{"compound": "TiBi₄", "space_group": "No. 124", "method": "Ziman's formula (on r2SCAN's electron-phonon coupling, with PBEsol's spin-orbit correction)", "temperature coefficient of the phonon-limited resistivity at room temperature (r2SCAN, with any spin-orbit correction) [% per K]": 0.343}
{"compound": "La₂AsTe", "space_group": "No. 123", "system": "spin-orbit: if heavy", "method": "Ziman's formula (on r2SCAN's electron-phonon coupling, with PBEsol's spin-orbit correction)", "temperature coefficient of the phonon-limited resistivity at room temperature (r2SCAN, with any spin-orbit correction) [% per K]": 0.349}
{"compound": "Mg₂HfB₆", "space_group": "No. 191", "system": "spin-orbit: if heavy", "method": "Ziman's formula (on r2SCAN's electron-phonon coupling, with PBEsol's spin-orbit correction)", "temperature coefficient of the phonon-limited resistivity at room temperature (r2SCAN, with any spin-orbit correction) [% per K]": 0.582}
{"compound": "Y₃BiSb₂", "space_group": "No. 71", "system": "spin-orbit: if heavy", "method": "Ziman's formula (on r2SCAN's electron-phonon coupling, with PBEsol's spin-orbit correction)", "temperature coefficient of the phonon-limited resistivity at room temperature (r2SCAN, with any spin-orbit correction) [% per K]": 0.356}
{"compound": "TiW₃B₄", "space_group": "No. 25", "system": "spin-orbit: if heavy", "method": "Ziman's formula (on r2SCAN's electron-phonon coupling, with PBEsol's spin-orbit correction)", "temperature coefficient of the phonon-limited resistivity at room temperature (r2SCAN, with any spin-orbit correction) [% per K]": 0.432}
{"compound": "Ta₃Ru₂", "space_group": "No. 83", "system": "spin-orbit: if heavy", "method": "Ziman's formula (on r2SCAN's electron-phonon coupling, with PBEsol's spin-orbit correction)", "temperature coefficient of the phonon-limited resistivity at room temperature (r2SCAN, with any spin-orbit correction) [% per K]": 0.350}
{"compound": "Zr₂Sn", "space_group": "No. 140", "system": "spin-orbit: if heavy", "method": "Ziman's formula (on r2SCAN's electron-phonon coupling, with PBEsol's spin-orbit correction)", "temperature coefficient of the phonon-limited resistivity at room temperature (r2SCAN, with any spin-orbit correction) [% per K]": 0.355}
{"compound": "CsAu2In3", "space_group": "P-3m1", "system": "spin-orbit: if heavy", "method": "Ziman's formula (on r2SCAN's electron-phonon coupling, with PBEsol's spin-orbit correction)", "temperature coefficient of the phonon-limited resistivity at room temperature (r2SCAN, with any spin-orbit correction) [% per K]": 0.341}
{"compound": "ordered Hf₀.₅Zr₀.₅Os", "space_group": "No. 225", "system": "spin-orbit: if heavy", "method": "Ziman's formula (on r2SCAN's electron-phonon coupling, with PBEsol's spin-orbit correction)", "temperature coefficient of the phonon-limited resistivity at room temperature (r2SCAN, with any spin-orbit correction) [% per K]": 0.368}
{"compound": "Mg₃Ta₃Au₄", "space_group": "No. 123", "system": "spin-orbit: if heavy", "method": "Ziman's formula (on r2SCAN's electron-phonon coupling, with PBEsol's spin-orbit correction)", "temperature coefficient of the phonon-limited resistivity at room temperature (r2SCAN, with any spin-orbit correction) [% per K]": 0.346}
{"compound": "BaZnSnAs", "space_group": "No. 139", "system": "spin-orbit: if heavy", "method": "Ziman's formula (on r2SCAN's electron-phonon coupling, with PBEsol's spin-orbit correction)", "temperature coefficient of the phonon-limited resistivity at room temperature (r2SCAN, with any spin-orbit correction) [% per K]": 0.341}
{"compound": "ordered Hf₀.₅Zr₀.₅Al₃", "space_group": "No. 107", "system": "spin-orbit: if heavy", "method": "Ziman's formula (on r2SCAN's electron-phonon coupling, with PBEsol's spin-orbit correction)", "temperature coefficient of the phonon-limited resistivity at room temperature (r2SCAN, with any spin-orbit correction) [% per K]": 0.397}
{"compound": "W2RhPt3", "space_group": "Cm", "method": "Ziman's formula (on r2SCAN's electron-phonon coupling, with PBEsol's spin-orbit correction)", "temperature coefficient of the phonon-limited resistivity at room temperature (r2SCAN, with any spin-orbit correction) [% per K]": 0.357}
{"compound": "Mg₄PdPtAg₂", "space_group": "No. 123", "system": "spin-orbit: if heavy", "method": "Ziman's formula (on r2SCAN's electron-phonon coupling, with PBEsol's spin-orbit correction)", "temperature coefficient of the phonon-limited resistivity at room temperature (r2SCAN, with any spin-orbit correction) [% per K]": 0.352}
{"compound": "WRhPd", "space_group": "No. 44", "system": "spin-orbit: if heavy", "method": "Ziman's formula (on r2SCAN's electron-phonon coupling, with PBEsol's spin-orbit correction)", "temperature coefficient of the phonon-limited resistivity at room temperature (r2SCAN, with any spin-orbit correction) [% per K]": 0.358}
{"compound": "TiTc₂Sb", "space_group": "No. 225", "system": "spin-orbit: if heavy", "method": "Ziman's formula (on r2SCAN's electron-phonon coupling, with PBEsol's spin-orbit correction)", "temperature coefficient of the phonon-limited resistivity at room temperature (r2SCAN, with any spin-orbit correction) [% per K]": 0.376}
{"compound": "HfZr₂Pd₃Pt₆", "space_group": "No. 123", "system": "spin-orbit: if heavy", "method": "Ziman's formula (on r2SCAN's electron-phonon coupling, with PBEsol's spin-orbit correction)", "temperature coefficient of the phonon-limited resistivity at room temperature (r2SCAN, with any spin-orbit correction) [% per K]": 0.355}
{"compound": "Li₂Y₂MgHfZr₂N₇", "space_group": "No. 160", "system": "spin-orbit: if heavy", "method": "Ziman's formula (on r2SCAN's electron-phonon coupling, with PBEsol's spin-orbit correction)", "temperature coefficient of the phonon-limited resistivity at room temperature (r2SCAN, with any spin-orbit correction) [% per K]": 0.470}
{"compound": "ScZr₄Os₅", "space_group": "No. 12", "method": "Ziman's formula (on r2SCAN's electron-phonon coupling, with PBEsol's spin-orbit correction)", "temperature coefficient of the phonon-limited resistivity at room temperature (r2SCAN, with any spin-orbit correction) [% per K]": 0.367}
{"compound": "YPd₂Au", "space_group": "No. 123", "system": "spin-orbit: if heavy", "method": "Ziman's formula (on r2SCAN's electron-phonon coupling, with PBEsol's spin-orbit correction)", "temperature coefficient of the phonon-limited resistivity at room temperature (r2SCAN, with any spin-orbit correction) [% per K]": 0.349}
{"compound": "Ta₅VRe₄", "space_group": "No. 123", "system": "spin-orbit: if heavy", "method": "Ziman's formula (on r2SCAN's electron-phonon coupling, with PBEsol's spin-orbit correction)", "temperature coefficient of the phonon-limited resistivity at room temperature (r2SCAN, with any spin-orbit correction) [% per K]": 0.370}
{"compound": "ordered TaW₀.₅Mo₁.₅N", "space_group": "No. 99", "system": "spin-orbit: if heavy", "method": "Ziman's formula (on r2SCAN's electron-phonon coupling, with PBEsol's spin-orbit correction)", "temperature coefficient of the phonon-limited resistivity at room temperature (r2SCAN, with any spin-orbit correction) [% per K]": 0.379}
{"compound": "TaNbC", "space_group": "No. 156", "system": "spin-orbit: if heavy", "method": "Ziman's formula (on r2SCAN's electron-phonon coupling, with PBEsol's spin-orbit correction)", "temperature coefficient of the phonon-limited resistivity at room temperature (r2SCAN, with any spin-orbit correction) [% per K]": 0.417}
{"compound": "Sc3HfN4", "space_group": "Cmmm", "system": "spin-orbit: if heavy", "method": "Ziman's formula (on r2SCAN's electron-phonon coupling, with PBEsol's spin-orbit correction)", "temperature coefficient of the phonon-limited resistivity at room temperature (r2SCAN, with any spin-orbit correction) [% per K]": 0.526}